[r²SCAN on r²SCAN+rVV10 geometries] T-phase (P42/nmc) ZrO2 (100) film with 8 layers of metal ions and vacuum on both sides, Miller indices referred to a 3.6 × 3.6 × 5.2 Å cell, 3 H2O adsorbed per 37 Å² surface cell on each side (remark: the same calculation in r2SCAN+rVV10 missed its lab check; rough, as the bare film leaves this phase): reaction energy per H2O taken up by the bare film (negative if exothermic) = -1.169 eV
[LDA on r²SCAN+rVV10 geometries] freestanding (011)-oriented HfO2 thin film 8 cation layers thick, cut from the ferroelectric orthorhombic Pca2_1 phase, polar axis c, with 1 × (O²⁻ added on the positive face and O²⁻ taken off on the negative face) per 37 Å² cell (remark: not checked against measurements; includes the effect of the field from its faces' net charge; it may have no barrier to the lower form; rough, as the bare film leaves this phase; only metastable): formation energy per surface charge pair, referenced to the bare film (negative values are favorable) = 1.840 eV
[LDA on r²SCAN+rVV10 geometries] freestanding (001)-oriented Hf0.5Zr0.5O2 thin film 6 cation layers thick, cut from the ferroelectric orthorhombic Pca2_1 phase, c as the polar axis, Hf layers alternating with Zr layers, 26 Å² surface cell with 1 H⁺ bound to the negative side and 1 OH⁻ to the positive side (remark: not checked against measurements; rough, as the bare film leaves this phase): H2O uptake energy of the bare film, normalised to the number of charge pairs placed on its faces (negative if favourable) = -1.998 eV